Simulation summary

According to DFT-PBEsol, tetragonal CoPtNi₃Al₅ (I4mm) has a formation energy from the elements of -0.71 eV/atom. At the DFT (r2SCAN) level, monoclinic Ir₃Co₄Ag (Cm) shows a net magnetization of 1.10 μB per atom. According to MS1, tetragonal CdCuO₂ (I4̄2d) has an electronic density of states near the Fermi level (within about 0.2 eV) of 0.379 states/eV per atom, a spin polarization ratio near the Fermi energy of -97.09 % and a maximum spin magnetic moment on a single atom of 0.635 μ_B. According to DFT (r2SCAN), tetragonal TaVPd (P4mm) (3 GPa) has an a of 3.155 Å, a c-axis length of 9.182 Å, a theoretical density of 12.29 g/cc, a mean nearest-neighbor separation of 2.654 Å, a smallest first-neighbour distance of tantalum of 2.689 Å and a first-shell Ta bond distance (max.) of 3.198 Å. According to MACE-MPA-0 (machine-learned potential), CaGa2GeO6 (R-3) has a lowest q = 0 optical phonon frequency ν_opt (minus sign if imaginary) of 141.0 cm⁻¹. At the SevenNet-l3i5 (machine-learned potential) level, tetragonal Ag₃LaZr₂ (P4/mmm) (remark: without LO-TO splitting) shows a highest-frequency Γ mode without LO–TO splitting of 125 cm⁻¹. At the DFT (r2SCAN) level, monoclinic FePt₃Pd₃ (Cm) (in the FeCo₃Pd₃ lattice) shows an electronic density of states near the Fermi level (within about 0.2 eV) of 0.879 states/eV per atom, a spin polarization ratio near the Fermi energy of -13.77 % and a maximum spin magnetic moment on a single atom of 3.247 μ_B. At the SevenNet-l3i5+D3(BJ) (machine-learned potential) level, trigonal ordered InTe₀.₂₅Se₀.₅S₀.₂₅ (P3m1) shows a bulk elastic modulus of 26 GPa. At the hybrid DFT (HSE06) level, Al2Te3 (I41md) shows a theoretical density of 4.045 g/cc, a mean nearest-neighbor separation of 2.601 Å, an a of 7.737 Å, a c-axis length of 11.98 Å and an average distance from the Te site to its first coordination shell of 2.640 Å. As measured, Al2Te3 (defect wurtzite) has a density of 4.5 g/cm³. According to GLLB-SC, WO3 (Pm-3m) has a theoretical energy gap of 2.17 eV. Experimentally, WO3 (P21/c) has a band gap of 2.7 eV (indirect). According to evGW0@PBEsol, orthorhombic Mg₂SnS₄ (Cmc2₁) has a theoretical energy gap of 1.77 eV. In experiments on Mg2SnS4 (orthorhombic, Pnma), the band gap is 2.05 eV (approximate). According to DFT-PBEsol, monoclinic Ga₅N₃As₂ (C2) has a cell volume per atom of 15.1 A^3/atom. According to r²SCAN+SOC, orthorhombic Zr₂Ag₂Tl₃Sn (Fmmm) (remark: doubtful: it includes the strain energy of another functional's geometry) has a formation energy from the elements of -0.12 eV/atom. At the rVV10 level, C8H10 (P21/c) (at 4 GPa) (remark: doubtful) shows a mh* (harmonic average over directions) of 3.433 m₀. At the DFT-PBEsol level, tetragonal MgMnCoPt (P4₂/mmc) shows a theoretical density of 10.35 g/cc and a mean nearest-neighbor separation of 2.594 Å. At the evGW0@r²SCAN level, trigonal ordered Hg₀.₂₅Zn₀.₇₅S (P3m1) ((0001) plane strained biaxially by -2%) shows a theoretical direct band gap of 1.957 eV.